rhombohedral RbNa2Au3As2 (rubidium sodium gold arsenide) (R-3m) by r²SCAN+rVV10 => mean Bader basin volume (Rb) 26.6 Å³, mean Bader basin volume (Na) 10.4 Å³, mean Bader basin volume (Au) 26.5 Å³, mean Bader basin volume (As) 32.7 Å³
orthorhombic W2MoNiB3 (tungsten molybdenum nickel boride) (Cmcm) by r2SCAN => mean Bader basin volume (W) 12.9 Å³, mean Bader basin volume (Mo) 12.0 Å³, mean Bader basin volume (Ni) 9.9 Å³, mean Bader basin volume (B) 8.0 Å³
trigonal RbRuAsO6 (P312) by r2SCAN => mean Bader basin volume (Rb) 27.1 Å³, mean Bader basin volume (Ru) 9.9 Å³, mean Bader basin volume (As) 6.5 Å³, mean Bader basin volume (O) 15.0 Å³
tetragonal Hf2TiInC (hafnium titanium indium carbide) (P4/mmm) by r2SCAN => mean Bader basin volume (Hf) 15.7 Å³, mean Bader basin volume (Ti) 12.0 Å³, mean Bader basin volume (In) 28.5 Å³, mean Bader basin volume (C) 14.5 Å³
tetragonal BaCuBiAs (barium copper bismuth arsenide) (P4/nmm) by r²SCAN+rVV10 => mean Bader basin volume (Ba) 27.9 Å³, mean Bader basin volume (Cu) 14.2 Å³, mean Bader basin volume (Bi) 38.1 Å³, mean Bader basin volume (As) 28.6 Å³
triclinic C17H16BrNO3S (P-1) by r²SCAN+rVV10 => mean Bader basin volume (C) 9.8 Å³, mean Bader basin volume (H) 6.6 Å³, mean Bader basin volume (O) 17.0 Å³, mean Bader basin volume (N) 11.3 Å³, mean Bader basin volume (S) 5.6 Å³, mean Bader basin volume (Br) 35.8 Å³
triclinic C15H14N4O4 (P-1) by r²SCAN+rVV10 => mean Bader basin volume (C) 10.0 Å³, mean Bader basin volume (H) 5.9 Å³, mean Bader basin volume (O) 16.5 Å³, mean Bader basin volume (N) 10.0 Å³
tetragonal NaMgAs (sodium magnesium arsenide) (P4/nmm) by r2SCAN => mean Bader basin volume (Na) 10.9 Å³, mean Bader basin volume (Mg) 6.7 Å³, mean Bader basin volume (As) 51.1 Å³